Simulation summary

Calculations on diethylzinc adsorbed on a full inhibitor layer of aniline (bound by aniline + OH* → C6H6N* + H2O; 4.5 per nm²), less one molecule per cell, on a-Al₂O₃ slab with 7.2 surface OH per nm² (1.11 nm² cell) with r2SCAN+rVV10 (remark: crowded by its periodic images; one patch of a glass that a learned potential made; the slab has a lower form) yield a shortest Zn–H distance between the molecule and an inhibitor (Zn in the molecule, H in the inhibitor) of 2.71 Å, a precursor Zn height above the top non-hydrogen atom of the undisturbed layer of 1.0 Å and a net Bader charge of the adsorbed molecule of -0.02 e.